Computed values

r2SCAN meta-GGA run on IrBe3 in Immm finished: spin polarization P of the electric current (P < 0 for minority spin) = 0.0 %
r2SCAN meta-GGA run on Pb₂Ta₃S₆ in R3m, No. 160 finished: spin polarization P of the electric current (P < 0 for minority spin) = 0.0 %, ħω_p (minimum over directions) = 0.67 eV, maximum directional plasma frequency ω_p,max = 5.04 eV, ρλ figure of merit = 19.2 10⁻¹⁶ Ω m², resistivity–mean free path product along the most favorable axis = 13.0 10⁻¹⁶ Ω m², highest ρλ among the transport axes = 423.9 10⁻¹⁶ Ω m²
r²SCAN+rVV10 run on NiAlSi2 in P3m1 finished: spin polarization P of the electric current (P < 0 for minority spin) = 0.0 %, RMS Fermi velocity v_F,rms = 6.41 10⁵ m/s, ħω_p (minimum over directions) = 0.15 eV, ρλ figure of merit = 19.4 10⁻¹⁶ Ω m², resistivity–mean free path product along the most favorable axis = 13.0 10⁻¹⁶ Ω m², maximum directional plasma frequency ω_p,max = 5.13 eV
r²SCAN+rVV10 run on Pt₃HgIn₂ in P6/mmm, No. 191 finished: spin polarization P of the electric current (P < 0 for minority spin) = 0.0 %, RMS Fermi velocity v_F,rms = 8.65 10⁵ m/s, ħω_p (minimum over directions) = 3.87 eV, ρλ figure of merit = 14.8 10⁻¹⁶ Ω m², resistivity–mean free path product along the most favorable axis = 7.9 10⁻¹⁶ Ω m², highest ρλ among the transport axes = 26.0 10⁻¹⁶ Ω m²
r²SCAN+rVV10 run on Ca₄Ni₃C₅ in C2/m, No. 12 finished: spin polarization P of the electric current (P < 0 for minority spin) = 0.0 %, RMS Fermi velocity v_F,rms = 2.73 10⁵ m/s, ħω_p (minimum over directions) = 0.98 eV, ρλ figure of merit = 54.6 10⁻¹⁶ Ω m², resistivity–mean free path product along the most favorable axis = 37.3 10⁻¹⁶ Ω m², highest ρλ among the transport axes = 154.5 10⁻¹⁶ Ω m²
r²SCAN+rVV10 run on PrRh₂IrB₂ in Cmmm, No. 65 finished: spin polarization P of the electric current (P < 0 for minority spin) = 0.0 %, RMS Fermi velocity v_F,rms = 4.92 10⁵ m/s, ħω_p (minimum over directions) = 3.26 eV, ρλ figure of merit = 11.9 10⁻¹⁶ Ω m², resistivity–mean free path product along the most favorable axis = 6.0 10⁻¹⁶ Ω m², highest ρλ among the transport axes = 23.8 10⁻¹⁶ Ω m²
r²SCAN+rVV10 run on PrPtAs in P63/mmc finished: spin polarization P of the electric current (P < 0 for minority spin) = 0.0 %, RMS Fermi velocity v_F,rms = 4.14 10⁵ m/s, ħω_p (minimum over directions) = 2.10 eV, ρλ figure of merit = 39.8 10⁻¹⁶ Ω m², resistivity–mean free path product along the most favorable axis = 38.0 10⁻¹⁶ Ω m², highest ρλ among the transport axes = 40.8 10⁻¹⁶ Ω m²
r2SCAN meta-GGA run on Co3RhGe4 in R3 finished: spin polarization P of the electric current (P < 0 for minority spin) = 0.0 %, ħω_p (minimum over directions) = 0.98 eV, maximum directional plasma frequency ω_p,max = 1.12 eV, ρλ figure of merit = 79.3 10⁻¹⁶ Ω m², resistivity–mean free path product along the most favorable axis = 73.8 10⁻¹⁶ Ω m², highest ρλ among the transport axes = 93.5 10⁻¹⁶ Ω m²
r2SCAN meta-GGA run on La₄RuCuI₂ in R3̄m, No. 166 finished: spin polarization P of the electric current (P < 0 for minority spin) = 3 %, ħω_p (minimum over directions) = 0.79 eV, maximum directional plasma frequency ω_p,max = 2.32 eV, ρλ figure of merit = 42.3 10⁻¹⁶ Ω m², resistivity–mean free path product along the most favorable axis = 30.4 10⁻¹⁶ Ω m², highest ρλ among the transport axes = 195.8 10⁻¹⁶ Ω m²
r2SCAN meta-GGA run on RaZr₄S₈ in P2/m, No. 10 finished: spin polarization P of the electric current (P < 0 for minority spin) = 0.0 %, ħω_p (minimum over directions) = 0.59 eV, maximum directional plasma frequency ω_p,max = 3.29 eV, ρλ figure of merit = 32.8 10⁻¹⁶ Ω m², resistivity–mean free path product along the most favorable axis = 19.9 10⁻¹⁶ Ω m², highest ρλ among the transport axes = 508.7 10⁻¹⁶ Ω m²
r2SCAN meta-GGA run on InTi₄N₃ in R3̄m, No. 166 finished: spin polarization P of the electric current (P < 0 for minority spin) = 2 %, ħω_p (minimum over directions) = 1.72 eV, maximum directional plasma frequency ω_p,max = 2.29 eV, ρλ figure of merit = 25.2 10⁻¹⁶ Ω m², resistivity–mean free path product along the most favorable axis = 21.0 10⁻¹⁶ Ω m², highest ρλ among the transport axes = 42.0 10⁻¹⁶ Ω m²
r²SCAN+rVV10 run on BaZr₂Se₄ in P2₁/m, No. 11 finished: spin polarization P of the electric current (P < 0 for minority spin) = 0.0 %, RMS Fermi velocity v_F,rms = 3.88 10⁵ m/s, ħω_p (minimum over directions) = 1.03 eV, ρλ figure of merit = 28.9 10⁻¹⁶ Ω m², resistivity–mean free path product along the most favorable axis = 19.1 10⁻¹⁶ Ω m², highest ρλ among the transport axes = 123.7 10⁻¹⁶ Ω m²
r2SCAN meta-GGA run on KPt2Cu2Sb2 in R-3m finished: spin polarization P of the electric current (P < 0 for minority spin) = 0.0 %, ħω_p (minimum over directions) = 1.07 eV, maximum directional plasma frequency ω_p,max = 5.41 eV, ρλ figure of merit = 18.1 10⁻¹⁶ Ω m², resistivity–mean free path product along the most favorable axis = 12.5 10⁻¹⁶ Ω m², highest ρλ among the transport axes = 182.1 10⁻¹⁶ Ω m²
r2SCAN meta-GGA run on Ta₂RePd₂ in I4/mmm, No. 139 finished: spin polarization P of the electric current (P < 0 for minority spin) = 0.0 %, ħω_p (minimum over directions) = 2.96 eV, maximum directional plasma frequency ω_p,max = 4.51 eV, ρλ figure of merit = 13.7 10⁻¹⁶ Ω m², resistivity–mean free path product along the most favorable axis = 11.3 10⁻¹⁶ Ω m², highest ρλ among the transport axes = 23.7 10⁻¹⁶ Ω m²
r²SCAN+rVV10 run on CsInSb in P4/nmm, No. 129 finished: spin polarization P of the electric current (P < 0 for minority spin) = 0.0 %, RMS Fermi velocity v_F,rms = 7.79 10⁵ m/s, ħω_p (minimum over directions) = 0.61 eV, ρλ figure of merit = 30.8 10⁻¹⁶ Ω m², resistivity–mean free path product along the most favorable axis = 21.0 10⁻¹⁶ Ω m², highest ρλ among the transport axes = 530.3 10⁻¹⁶ Ω m²
r²SCAN+rVV10 run on BaTl₃ in P6₃/mmc, No. 194 finished: spin polarization P of the electric current (P < 0 for minority spin) = 0.0 %, RMS Fermi velocity v_F,rms = 6.26 10⁵ m/s, ħω_p (minimum over directions) = 3.38 eV, ρλ figure of merit = 20.9 10⁻¹⁶ Ω m², resistivity–mean free path product along the most favorable axis = 14.7 10⁻¹⁶ Ω m², highest ρλ among the transport axes = 26.6 10⁻¹⁶ Ω m²